r2SCAN with spin–orbit coupling gives CrPd5Cu4 (space group P4/mmm) a μ_orb of Cr (spins ∥ c) of 0.004 μB and a Cr orbital moment for magnetization along the a axis of 0.011 μB.
r²SCAN gives Ir2CuZn3 (space group Cmmm) an EFG V_zz (Ir) of 1.23 ×10²¹ V/m², an EFG asymmetry parameter η at the Ir site of 0.50, an absolute value of eQV_zz/h at the iridium nucleus of 24.3 MHz and a highest Ir NQR frequency of 12.7 MHz.
r2SCAN+rVV10 predicts that BaAu2SnSe4 (space group I222) has a √⟨u_a²⟩ of Ba at 298 K of 0.170 angstrom, a root mean square displacement (RMSD) of Ba along the crystallographic b axis at 298 K of 0.161 angstrom, an rms displacement of Ba along c at 298 K of 0.125 angstrom, a √⟨u_a²⟩ of Au at 298 K of 0.134 angstrom, a root mean square displacement (RMSD) of Au along the crystallographic b axis at 298 K of 0.160 angstrom and an rms displacement of Au along c at 298 K of 0.143 angstrom.
r2SCAN+U predicts that Ca2CrMoO6 (space group P2_1/c) has an electron effective mass at 4° from c* of 0.78 m_e, an effective electron mass in the b direction of 2.9 m_e and a m_e* (4° from [100]) of 3.0 m_e.
r2SCAN with spin–orbit coupling predicts that NiRh4Cu (space group P4/mmm) has a magnetic anisotropy constant K of -0.87 MJ/m³ and a magnetocrystalline anisotropy energy of -0.14 meV per magnetic atom.
DD-RSH-CAM predicts that a nitrogen atom occupying a selenium lattice site (N_Se) in Cu2CdSnSe2S2 (space group Fmm2) has an acceptor ionization energy (-/0) of 0.98 eV and a (-/0) acceptor level below the conduction band of 0.15 eV.
r²SCAN predicts that VO2F (space group Cc) has a root-mean-square displacement of V along one axis at 0 K of 0.039 angstrom, a root-mean-square displacement of O along one axis at 0 K of 0.062 angstrom and a root-mean-square displacement of F along one axis at 0 K of 0.061 angstrom.
r2SCAN with HSE06 band edges predicts that a tellurium atom occupying an antimony lattice site (Te_Sb) in CsSbF4 (cesium tetrafluoroantimonate) (space group Pbam) (site 4g at 0.03 0.37 0, in the growth that favours it most) (remark: further charges may be stable) has an E_form (E_F at midgap) of 0.92 eV.
r²SCAN gives TmIr3B2 (space group P6/mmm) an EFG V_zz (Ir) of 17.2 ×10²¹ V/m², an EFG asymmetry parameter η at the Ir site of 0.51, an absolute value of eQV_zz/h at the iridium nucleus of 340 MHz, a highest Ir NQR frequency of 177 MHz and an EFG V_zz (B) of -0.34 ×10²¹ V/m².
r²SCAN predicts that Rh5IrIn6 (space group P2/m) has an EFG V_zz (Ir) of 6.22 ×10²¹ V/m², an EFG asymmetry parameter η at the Ir site of 0.24, an absolute value of eQV_zz/h at the iridium nucleus of 123 MHz and a highest Ir NQR frequency of 62.0 MHz.
r2SCAN with HSE06 band edges gives an oxygen vacancy defect (Va_O) in monazite-type lanthanum orthovanadate (site 4e at 0.39 0.22 0.12) (remark: further charges may be stable) a N_unpaired (q = 0) of 2.
r2SCAN with spin–orbit coupling predicts that Zr4FePt (space group P4/mcc) has a μ_orb of Zr (spins ∥ c) of -0.006 μB, a μ_orb of Fe (spins ∥ c) of 0.046 μB, a μ_orb of Pt (spins ∥ c) of 0.017 μB, an orbital moment μ_L of Zr with magnetisation parallel to [110] of -0.002 μB, an orbital moment μ_L of Fe with magnetisation parallel to [110] of 0.043 μB and an orbital moment μ_L of Pt with magnetisation parallel to [110] of 0.004 μB.
r2SCAN+rVV10 gives C14H18Cl2HgN2 (space group P-4b2) an absolute value of eQV_zz/h at the mercury nucleus of 270 MHz and a highest Hg NQR frequency of 135 MHz.
r2SCAN+rVV10 predicts that the W2C(111)–NiAl(110) interface has a Young–Dupré contact angle of 53 °.
r2SCAN with spin–orbit coupling gives Rb3Cd2MnCl9 (space group P-3m1) a Mn orbital moment for magnetization along the a axis of 0.004 μB and an orbital magnetic moment of manganese with spins along [−0.10 −0.19 1] of 0.004 μB.
r2SCAN with spin–orbit coupling predicts that LaTe3 (space group Cmcm) (remark: The undoped crystal's own electrons and holes change the coefficient by 10 μV/K or more up to 10²¹ per cm³ at 300 K, up to 10²¹ at 600 K and up to 10²¹ at 900 K, and the second set's often at heavier doping and lower temperature too. Those values, of which some even have their sign reversed, hang on the overlap, and on giving electrons and holes the same relaxation time. r2SCAN can close a real gap. HSE06 gives these bands no gap) has a Seebeck coefficient S_c of the undoped material at 600 K of -4 uV/K and a Seebeck coefficient S_c of the undoped material at 900 K of -6 uV/K.